{"formula": "Ga3Sb2As", "sg": "P-4m2", "xc": "DFT-PBEsol", "cell volume per atom [Å3/atom]": 27}
{"formula": "Mo2SeTe7W2", "sg": "#6", "case": "m/n superlattice, m = 2, n = 2", "xc": "rev-vdW-DF2", "cell volume per atom [Å3/atom]": 25}